Computed values

Mo2SSe3 (space group No. 156) was studied in r²SCAN+D3(BJ), where its C33 equals 54.76 GPa, its C44 equals 17.36 GPa and its ν_VRH equals 0.217.